Computed values

r2SCAN gives NaMn2GaO4 (space group I-42m) a net magnetic moment μ of 0.0 Bohr magnetons per atom. r2SCAN gives Cl<sub>3</sub>CsLi<sub>2</sub> (space group Immm) a net magnetic moment μ of 0.0 Bohr magnetons per atom.